Simulation summary

[r2SCAN+rVV10] hydroxylated h-La2O3(0001) with 10.0 OH nm⁻², Cl atom (in Cl3Zr; bonded to Zr) of the adsorbed product of the step O-H* + ZrCl4 → O-ZrCl3* + HCl, adsorbed at a surface density of 0.83 × 10¹⁴ per cm² (remark: one of several forms of this termination; the surface is metastable, as it has a lower form; the product may have lower forms): Cl–Zr bond length = 2.49 Å, height above the topmost non-hydrogen atom of the adsorbate-free surface = 2.7 Å